Co(CO)(ads) on CoSi(100) with Co/Si termination | rev-vdW-DF2 | shortest Co–Si bond length between adsorbate and surface: 2.19 Å | minimum Co(ads)-Co(surf) bond distance: 2.51 Å | shortest C–Co bond length between adsorbate and surface: 1.78 Å | Co-C bond length of the adsorbed species: 2.00 Å | C-O bond length of the adsorbed species: 1.18 Å
CoCl adsorbed on Si-terminated CoSi2(111) precovered with 16.1 Si per nm², 1.12 nm² cell | rev-vdW-DF2 | shortest Co–Si bond length between adsorbate and surface: 2.11 Å | shortest Cl–Si bond length between adsorbate and surface: 2.31 Å | Co-Cl bond length of the adsorbed species: 2.23 Å